Crystal & Symmetry & Theory & Conduction-band density-of-states effective mass [m_0] & Conduction-band effective DOS at 300 K [cm⁻³] & CB1–CB2 separation [eV] & Hole effective mass [m_0] & Density-of-states mass m$_d$* for holes [m_0] & VB effective density of states at 300 K [cm⁻³] \\
\hline
La$_3$ZnGaSe$_7$ & P6$_3$ & r²SCAN+rVV10 & 1.0 & 2.6e+19 & 0.33 & 0.74 & 0.95 & 2.3e+19 \\